{"compound": "hafnium zirconium nitride (Hf5ZrN6)", "space_group": "P2/m", "method": "DFT (PBEsol)", "shortest distance from Hf to its first shell of neighbours [Å]": 2.218, "longest distance from Hf to its first shell of neighbours [Å]": 2.261}
{"compound": "HfSnC2", "space_group": "Cm", "method": "DFT (PBE)", "shortest distance from Hf to its first shell of neighbours [Å]": 2.178, "longest distance from Hf to its first shell of neighbours [Å]": 2.186}
{"compound": "hafnium zirconium titanium oxide (HfZr2TiO8)", "space_group": "P2", "method": "r2SCAN meta-GGA", "shortest distance from Hf to its first shell of neighbours [Å]": 2.024, "longest distance from Hf to its first shell of neighbours [Å]": 2.141}
{"compound": "strontium hafnium antimonide (SrHfSb6)", "space_group": "Cm", "method": "DFT (PBE)", "shortest distance from Hf to its first shell of neighbours [Å]": 2.955}
{"compound": "monoclinic HfO2", "space_group": "P2_1/c", "method": "DFT (PBEsol)", "shortest distance from Hf to its first shell of neighbours [Å]": 2.048, "longest distance from Hf to its first shell of neighbours [Å]": 2.226}
{"compound": "hafnium titanium oxide (HfTiO4)", "space_group": "P2_1/m", "method": "DFT (PBEsol)", "shortest distance from Hf to its first shell of neighbours [Å]": 2.025, "longest distance from Hf to its first shell of neighbours [Å]": 2.255}
{"compound": "hafnium titanium silicide (HfTiSi2)", "space_group": "P2_1/m", "method": "r2SCAN meta-GGA", "shortest distance from Hf to its first shell of neighbours [Å]": 2.646, "longest distance from Hf to its first shell of neighbours [Å]": 2.819}
{"compound": "hafnium zirconium titanium oxide (HfZrTi2O8)", "space_group": "Pm", "method": "DFT (PBE)", "shortest distance from Hf to its first shell of neighbours [Å]": 1.932, "longest distance from Hf to its first shell of neighbours [Å]": 2.143}
{"compound": "hafnium zirconium oxide (HfZrO4)", "space_group": "P2_1/m", "method": "DFT (PBE)", "shortest distance from Hf to its first shell of neighbours [Å]": 2.077, "longest distance from Hf to its first shell of neighbours [Å]": 2.082}
{"compound": "Hf2TiS6", "space_group": "C2/m", "method": "r²SCAN+D3(BJ)", "shortest distance from Hf to its first shell of neighbours [Å]": 2.508, "longest distance from Hf to its first shell of neighbours [Å]": 2.545}
{"compound": "cobalt hafnium zirconium silicide (Co4HfZrSi4)", "space_group": "C2/m", "method": "DFT (PBEsol)", "shortest distance from Hf to its first shell of neighbours [Å]": 2.866, "longest distance from Hf to its first shell of neighbours [Å]": 3.030}
{"compound": "hafnium niobium sulfide (Hf3NbS8)", "space_group": "P2/m", "method": "r²SCAN+D3(BJ)", "shortest distance from Hf to its first shell of neighbours [Å]": 2.519, "longest distance from Hf to its first shell of neighbours [Å]": 2.537}